When cubic ZnSe(110) grown on orthorhombic SiSe2(010) is calculated with r2SCAN+rVV10 with HSE06 band edges, the barrier height for holes going from ZnSe to SiSe2 is 0.126 eV and the barrier height for electrons going from SiSe2 to ZnSe is -0.189 eV.
When CaCdHf2O6 (No. 11) is calculated with HSE06, the computed energy band gap is 5.0 eV.
When Pna21 MgGeN2(100) on P-3m1 CaMg2N2(10-11) is calculated with r2SCAN+rVV10, the interfacial work of separation is 1.27 J/m2, the shortest interatomic distance across the interface is 1.99 Å and the potential step due to the interface dipole is 1.64 eV.
When HfRuRh2In2 (No. 129) is calculated with r2SCAN, the bulk modulus is 188 GPa.
We ran r2SCAN+rVV10 with HSE06 band edges on cubic NaF(100) grown on cubic YNiBi(100) and found that its barrier height for holes going from NaF to YNiBi is -7.25 eV and its barrier height for electrons going from YNiBi to NaF is 1.37 eV.
When cubic LiBr(100)/rhombohedral La2GeI2(0001) is calculated with r2SCAN+rVV10, the interfacial work of separation is 0.202 J/m2, the shortest interatomic distance across the interface is 3.51 Å and the potential step due to the interface dipole is 0.290 eV.
We ran r2SCAN+rVV10 on ZrNCl monolayer contacted by TaSe2 and found that its unrelaxed work of separation W_sep is 0.233 J/m2, its interfacial spacing is 3.39 Å, its contact work function is 5.62 eV and its change in vacuum level upon adsorption of the 2D material is -0.128 eV.
When cubic InAs(110)/monoclinic SrBiO3(10-1) is calculated with r2SCAN+rVV10, the interfacial work of separation is 1.57 J/m2, the shortest interatomic distance across the interface is 1.78 Å and the potential step due to the interface dipole is 0.790 eV.
When Ba2BN2F (No. 62) is calculated with r2SCAN, the computed energy band gap is 3.0 eV.
We ran r2SCAN+rVV10 with HSE06 band edges on cubic AlP(110) grown on tetragonal SrCu2O2(101), lattice match 2 and found that its barrier height for holes going from AlP to SrCu2O2 is -0.0941 eV and its barrier height for electrons going from SrCu2O2 to AlP is -0.922 eV.
When Zn2GaTaN4 (No. 31) (partner: Ag(001), face: (1 2 0)) is calculated with r2SCAN+rVV10, the adhesion energy per unit area on Ag(001) calculated with r2SCAN+rVV10 is 0.81 J/m2, the wetting ratio Wad/2γ with Ag(001) (r²SCAN+rVV10) is 0.32 and the γ_int with Ag(001) (r²SCAN+rVV10) is 1.96 J/m2.
When W(100) [Im-3m]/cubic BaZrO3(100) is calculated with r2SCAN+rVV10 (remark: this method failed a lab check: work of separation), the interfacial work of separation is 2.55 J/m2.